At the r2SCAN+rVV10 level, Ce2 Na3 Se6 U1 (C2/m, No. 12) shows an effective DOS N_v (T = 300 K) of 1.1e+21 cm⁻³, a ΔE to next VB (same spin) of 0.00 eV and an energy distance to the opposite-spin VBM of 1.97 eV. According to DFT-HSE06, Cr1 O3 V1 (P1, No. 1) has a computed minimum direct energy gap of 2.55 eV. According to DFT-r2SCAN, Ca1 In1 Mg1 Y1 (F-43m, No. 216) has a real part of the dielectric constant at a wavelength of 633 nm of -2.3 and an ε_2 at 633 nm of 21. According to r2SCAN+rVV10, MgAl2Cl8 (C2/c) has a mean Bader basin volume V_Bader of Mg of 5.5 Å^3, a mean Bader basin volume V_Bader of Al of 4.6 Å^3 and a mean Bader basin volume V_Bader of Cl of 32.8 Å^3. At the DFT-r2SCAN level, FeAl6 (Cmcm) shows an absorption cross section per particle volume (C_abs/V) for a small sphere immersed in water, 400 to 700 nm of 6.7 μm²/μm³ and an absorption cross section per particle volume (C_abs/V) for a small sphere immersed in water, 700 to 1350 nm of 2.5 μm²/μm³. According to DFT-r2SCAN, In1 Na2 Pd3 (R-3m, No. 166) has an EFG asymmetry parameter η at the In site of 0.00, a modulus of the indium nuclear quadrupole coupling e²Qq/h of 386 MHz and a highest ν_NQR(In) of 64.4 MHz. According to r2SCAN+rVV10, As2 Ca3 (R-3c, No. 167) has a cell volume per atom of 31 Å³ per atom. At the DFT-r2SCAN level, Pd2Cu5Zn (Pbam) shows an orbital-resolved DOS at E_F for Pd 4d (eV⁻¹ per Pd atom) of 0.13, an orbital-resolved DOS at E_F for Cu 3d (eV⁻¹ per Cu atom) of 0.084 and an orbital-resolved DOS at E_F for Zn 3d (eV⁻¹ per Zn atom) of 0.005. According to DFT-r2SCAN, In1 Li2 (Cmcm, No. 63) has a mean Bader basin volume V_Bader of Li of 4.1 Å^3 and a mean Bader basin volume V_Bader of In of 47.6 Å^3. At the DFT-r2SCAN level, Co5 Fe1 Ge3 (P63/mcm, No. 193) shows a NN Co–Ge separation of 2.32 Å, a d_NN(Co–Co) of 2.48 Å and a d_NN(Fe–Fe) of 2.48 Å. At the r2SCAN shifted to the HSE06 gap level, Ba2 O6 Rh1 Sr1 (C2/m, No. 12) shows an index of refraction at 589 nm along a principal axis tilted 23° from b of 2.95, a principal refractive index at 589 nm (55° from a) of 3.10 and a RI at 589 nm (16° from the c axis) of 3.19. According to DFT-r2SCAN, Al1 Cu1 Mg14 (P-6m2, No. 187) has an absorption cross section per particle volume (C_abs/V) for a small sphere immersed in water, 400 to 700 nm of 5.1 μm²/μm³ and an absorption cross section per particle volume (C_abs/V) for a small sphere immersed in water, 700 to 1350 nm of 1.3 μm²/μm³. At the r2SCAN+rVV10 level, C9H14O3 (P-1, No. 2) shows a m*_DOS (electrons) of 5.8 m0, a CB effective density of states at 300 K of 3.5e+20 cm⁻³, an energy distance from the lowest conduction band to the next of 0.08 eV, a valence-band hole effective mass of 19 m0, a hole density-of-states effective mass of 11 m0 and an effective DOS N_v (T = 300 K) of 8.9e+20 cm⁻³. At the DFT-r2SCAN level, Al3 Ru4 Zr1 (P4/mmm, No. 123) shows an interband contribution to ε_2 at 0.5 eV of 65, an interband contribution to ε_2 at 0.75 eV of 28, an interband contribution to ε_2 at 1 eV of 20, an interband contribution to ε_2 at 1.25 eV of 17, an interband contribution to ε_2 at 1.5 eV of 13 and an interband contribution to ε_2 at 2 eV of 7.4. At the DFT-HSE06 level, F6 Hg1 Tc1 (C2/m, No. 12) shows a computed bandgap of 3.4 eV. According to r2SCAN+U shifted to the HSE06 gap, Ce1 K1 O12 P4 (P21, No. 4) has a threshold energy for direct absorption of 1 per micrometer of 6.84 eV, a computed E_onset − E_g of 1.97 eV, a threshold energy for direct absorption of 10 per micrometer of 10.05 eV, an α at 589 nm (direct transitions only) of 0.00 per μm and a maximum theoretical PV efficiency for a 0.5-micrometer-thick absorber (direct absorption only) of 0.0 %. According to DFT-r2SCAN, Ca1 Co1 Ga1 (P4/nmm, No. 129) has an average QTAIM charge of Ca of 1.33 e, an average QTAIM charge of Co of -0.44 e and an average QTAIM charge of Ga of -0.89 e. At the DFT-r2SCAN level, ordered Hf0.5Zr0.5Rh (Cmcm, No. 63) shows a reflectance at 450 nm of 41 %, a reflectance at 550 nm of 48 %, a reflectance at 633 nm of 53 % and a reflectance at 650 nm of 54 %. At the DFT-r2SCAN level, La2HTe2F (P-6m2) shows a V_zz(F) of -5.50 ×10²¹ V/m² and an EFG asymmetry parameter η at the F site of 0.00. According to DFT-r2SCAN, Co6 Fe1 Ga1 (P-6m2, No. 187) has a ρλ figure of merit along the worst transport axis of 10.4 ×10⁻¹⁶ Ω m² and a spin polarization of the current of 73 %. At the DFT-r2SCAN level, Al1 As2 Ni7 Te2 (I4/mmm, No. 139) shows an average QTAIM charge of Ni of -0.24 e, an average QTAIM charge of Al of 1.97 e, an average QTAIM charge of As of -0.16 e and an average QTAIM charge of Te of 0.00 e. According to r2SCAN+U, Ca2NiWO6 (P21/c) has a total magnetic moment per atom of 0.0 μB/atom. At the r2SCAN+rVV10 level, Br4 Cl2 In2 Zr1 (C2/m, No. 12) shows a mean Bader basin volume V_Bader of In of 30.3 Å^3, a mean Bader basin volume V_Bader of Zr of 12.2 Å^3, a mean Bader basin volume V_Bader of Br of 34.4 Å^3 and a mean Bader basin volume V_Bader of Cl of 29.9 Å^3. According to r2SCAN+rVV10, Ga1 La1 Se2 (Pmc21, No. 26) has a m*_DOS (electrons) of 1.4 m0, a CB effective density of states at 300 K of 4.3e+19 cm⁻³, an energy distance from the lowest conduction band to the next of 0.49 eV, a valence-band hole effective mass of 0.42 m0, a hole density-of-states effective mass of 0.52 m0 and an effective DOS N_v (T = 300 K) of 9.3e+18 cm⁻³.